DFT results

formula & system & theory & remark & isotropic hyperfine parameter a(⁶⁹Ga) [MHz] & anisotropic part (A∥ − a$_{iso}$)/2 of the ⁶⁹Ga hyperfine interaction [MHz] \\
\hline
GaN & vacancy-Si pair ($\mathrm{V_{Ga}}$–$\mathrm{Si_{Ga}}$), charge +1, spin 3/2, about C1 symmetry, nucleus: Ga with 4 N at 1.92 to 1.98 Å, 5.16 Å from the atom with the most spin & hybrid DFT (HSE06) & a state with opposed spins is lower; the ground state is unsure; the isotropic part lacks core polarization & -37.8 & -0.38 \\